Calculations on Pt₂CaBaAs₂ (No. 164) with r2SCAN meta-GGA yield a ρ × λ (worst axis) of 42.0 ×10⁻¹⁶ Ω m². Calculations on Pd₂ZrHf (No. 26) with r2SCAN meta-GGA yield a ρ × λ (worst axis) of 20.4 ×10⁻¹⁶ Ω m². With r2SCAN meta-GGA, we obtain for LaPdCd (P-62m) a ρ × λ (worst axis) of 24.1 ×10⁻¹⁶ Ω m². With r2SCAN meta-GGA, we obtain for AlZnPt (No. 63) a ρ × λ (worst axis) of 12.4 ×10⁻¹⁶ Ω m². With r²SCAN+rVV10, we obtain for MnCu₂Te₃ (No. 11) a ρ × λ (worst axis) of 83.6 ×10⁻¹⁶ Ω m² and a spin polarization P of the electric current of 45 %. Calculations on Ga₃Zn₃Zr₂ (No. 47) with r2SCAN meta-GGA yield a ρ × λ (worst axis) of 19.1 ×10⁻¹⁶ Ω m². With r2SCAN meta-GGA, we obtain for Al₄Ag₃ (No. 166) a ρ × λ (worst axis) of 15.0 ×10⁻¹⁶ Ω m². Calculations on Ta4NbW5 (P4/mmm) with r2SCAN meta-GGA yield a ρ × λ (worst axis) of 7.78 ×10⁻¹⁶ Ω m².